| Formula | Space group | System | Functional | Remark | Result |
|---|---|---|---|---|---|
| tetragonal antiperovskite Li₂HOCl | - | freestanding sheet, 1-layer-thick film | r2SCAN+rVV10 | doubtful: it includes the strain energy of another functional's geometry | formation energy per atom -1.75 eV per atom |
| orthorhombic RbAg₂Cl₃(100) slab | Immm, orthorhombic | film 8.5 angstroms in thickness | r2SCAN | - | E_surf 0.27 J/m² |
| Ti5Sb3 | I4/mcm | (101) surface, 4.8 Å film | MS-B86bl | - | electronic density of states near the Fermi level (within about 0.2 eV) 1.091 states/eV per atom |
| YPt2Al | R-3m | (11-20) surface, 4.3 Å film | r2SCAN+D3(BJ)+SOC | - | E_surf 1.79 J/m² |